DFT (PBEsol) predicts that ordered Si0.5Ge0.5O2 in Cc, #9 (+0.8% equibiaxial strain in (001)) (remark: without LO-TO splitting) has a top zone-centre optical mode of 1083 cm^-1. PET-MAD-S 1.6 (machine-learned potential) predicts that SrAgSi3 in I4mm, #107 ((110) biaxial strain, ε∥ = +2.4%, ε⊥ = 0) (remark: without LO-TO splitting) has a top zone-centre optical mode of 323 cm^-1. DFT (PBEsol) gives CaAl2GaSi in I4mm (remark: without LO-TO splitting) a top zone-centre optical mode of 347 cm^-1. PET-OMat-S (machine-learned potential) predicts that Y2Pt2Te in P-6m2, #187 (remark: without LO-TO splitting) has a top zone-centre optical mode of 190 cm^-1. vdW-DF2 predicts that Sc2CuAl in P4/mmm (remark: without LO-TO splitting) has a top zone-centre optical mode of 264 cm^-1. DFT (PBEsol) gives B3PAsSb in P3m1, #156 (remark: without LO-TO splitting) a top zone-centre optical mode of 775 cm^-1. PET-MAD-S 1.6 (machine-learned potential) predicts that In3GaP3As in Cm, #8 (+1.2% equibiaxial strain in (001)) (remark: without LO-TO splitting) has a top zone-centre optical mode of 337 cm^-1. SevenNet-0 (machine-learned potential) gives Ba2AgAuAs2 in P-6m2, #187 (remark: without LO-TO splitting) a top zone-centre optical mode of 136 cm^-1. r2SCAN meta-GGA predicts that ZrPtCoZn in I-4m2, #119 (remark: without LO-TO splitting) has a top zone-centre optical mode of 215 cm^-1. r2SCAN+D3(BJ) predicts that PH2F3 in Cmcm, #63 (remark: doubtful: it relaxed to a cell whose proportions differ from the given one's by over 8%; without LO-TO splitting) has a top zone-centre optical mode of 2644 cm^-1. MACE-MPA-0 (machine-learned potential) gives LaPtSb in I41md, #109 (remark: without LO-TO splitting) a top zone-centre optical mode of 174 cm^-1. PET-OMat-S (machine-learned potential) gives LaCoP in I41md, #109 ((001) biaxial strain, ε∥ = +1.6%, ε⊥ = 0) (remark: without LO-TO splitting) a top zone-centre optical mode of 307 cm^-1. DFT (PBEsol) predicts that CoGa in P213, #198 (remark: without LO-TO splitting) has a top zone-centre optical mode of 298 cm^-1. HSE06 hybrid DFT gives LiICl2 in R-3m, #166 (remark: without LO-TO splitting) a top zone-centre optical mode of 488 cm^-1. PET-OMAD-S (machine-learned potential) predicts that Ti6PdAg in Pm-3 (remark: without LO-TO splitting) has a top zone-centre optical mode of 267 cm^-1. r2SCAN+rVV10 gives Hf3Pt2SSe9 in P3m1 (remark: without LO-TO splitting) a top zone-centre optical mode of 306 cm^-1. r2SCAN meta-GGA predicts that SrLa2S2F4 in I4/mmm, #139 (-0.5% equibiaxial strain in (001)) (remark: without LO-TO splitting) has a top zone-centre optical mode of 382 cm^-1. MACE-MPA-0 (machine-learned potential) gives Zr2CoNi in P21/m, #11 ((001) biaxial strain, ε∥ = +1%, ε⊥ = 0) (remark: without LO-TO splitting) a top zone-centre optical mode of 180 cm^-1. Stillinger-Weber (force field) gives Cd2Hg2ZnSe5 in Cm, #8 (remark: without LO-TO splitting) a top zone-centre optical mode of 303 cm^-1. HSE06 hybrid DFT predicts that rubidium tetrafluoroaluminate in P4/mmm, #123 (remark: without LO-TO splitting) has a top zone-centre optical mode of 670 cm^-1. HSE06+D3 predicts that trifluorophosphine sulfide in Pmn21, #31 (under 0.5 GPa) (remark: without LO-TO splitting) has a top zone-centre optical mode of 961 cm^-1. PET-OMat-S (machine-learned potential) gives In2AlGaSe4 in P1 (remark: without LO-TO splitting) a top zone-centre optical mode of 366 cm^-1. DFT (PBEsol) gives KCoTe2 in R3m, #160 (remark: without LO-TO splitting) a top zone-centre optical mode of 233 cm^-1. HSE06 hybrid DFT predicts that ordered AlAs0.2Sb0.8 in R3m, #160 ([0001]–[11-20] shear strain: +1.5%) (remark: without LO-TO splitting) has a top zone-centre optical mode of 363 cm^-1.